First-principles data

r²SCAN+U+rVV10 run on Ni₂SnRuO₆ (nickel tin ruthenium oxide) in C2 finished: magnetic moment = 0.00 Bohr magnetons per atom
r²SCAN+rVV10 run on VWN₃ (vanadium tungsten nitride) in R3̄ finished: magnetic moment = 0.00 Bohr magnetons per atom
r²SCAN run on Cs₄Bi₃O₂F₁₅ in Pmm2 finished: magnetic moment = 0.00 Bohr magnetons per atom
r²SCAN run on CaY2HfSe6 in Cmcm finished: magnetic moment = 0.00 Bohr magnetons per atom
r²SCAN+rVV10 run on Ge₂Te in Pmmn finished: magnetic moment = 0.00 Bohr magnetons per atom
r²SCAN run on intermetallic Co₄Rh₃Pt in Fmm2 finished: magnetic moment = 1.33 Bohr magnetons per atom
r²SCAN+U run on SrRuO₅ (strontium ruthenium oxide) in P6₄22 (remark: the magnetic order is undecided) finished: magnetic moment = 0.05 Bohr magnetons per atom
r²SCAN run on AuIrO₂ (gold iridium oxide) in R3̄m finished: magnetic moment = 0.00 Bohr magnetons per atom
r²SCAN run on intermetallic CsZnBi in Cmcm finished: magnetic moment = 0.00 Bohr magnetons per atom
HSE run on Bi4Tc3O12 in Aea2 finished: magnetic moment = 0.00 Bohr magnetons per atom
r²SCAN run on intermetallic MnCoAl₂ in R3̄m (remark: the magnetic order is undecided) finished: magnetic moment = 0.35 Bohr magnetons per atom
r²SCAN+U run on SrGdMnFeO6 in P21 (remark: the magnetic order is undecided) finished: magnetic moment = 1.50 Bohr magnetons per atom
r²SCAN+rVV10 run on AlTaWO₇ (aluminum tantalum tungsten oxide) in P6₃mc finished: magnetic moment = 0.00 Bohr magnetons per atom
r²SCAN run on PdGa₂O₃ (palladium gallium oxide) in Pm (remark: the magnetic order is undecided) finished: magnetic moment = 0.02 Bohr magnetons per atom
r²SCAN+rVV10 run on Si₃BP₅ in P3m1 finished: magnetic moment = 0.00 Bohr magnetons per atom
r²SCAN+U run on KFe₂OF₅ in P4/mmm finished: magnetic moment = 0.00 Bohr magnetons per atom